compound, symmetry, case, theory, strain energy per atom [meV per atom], shearing stress [GPa]
AlAsGaSb, "P3m1, no. 156", "+5.4% shear, axes [11̄00] and [0001]", PET-OMAD-S (machine-learned potential), 6.131, 1.396